DFT results

Formula, Space group, Method, Result
Sc-Mg-Ga compound Sc2MgGa, P4/mmm, r2SCAN, volume 20.4 Å³ per atom
potassium uranium oxide (K2UO4), I4/mmm, r2SCAN, shear modulus 30.7 GPa; Young's modulus 79.8 GPa; Poisson ratio 0.30; density 5.08 g/cm³; hydrostatic bulk modulus 64.6 GPa; universal anisotropy index 2.0
Ti-Ru-Bi compound Ti4RuBi2, I4/mcm, r2SCAN, volume 20.6 Å³ per atom
strontium lanthanum iron oxide (Sr3LaFe4O12), Im-3m, r2SCAN+U, log moment slope with log volume 0.14; hydrostatic bulk modulus 172 GPa